Simulation summary

We ran DFT-r2SCAN on Ge7Sb [R3m] and found that its energy of formation is 0.39 eV/atom.

We ran DFT (LDA) on tetragonal Ti4GeSi [I422, tetragonal] and found that its energy of formation is -0.68 eV/atom.

We ran PET-OMat-S (machine-learned potential) on GeSi4C4Sn [P3m1] and found that its energy of formation is 0.23 eV/atom.

We ran PET-MAD-S 1.6 (machine-learned potential) on monoclinic MgPbHgSnTe4 [P2/m, monoclinic] and found that its energy of formation is -0.44 eV/atom.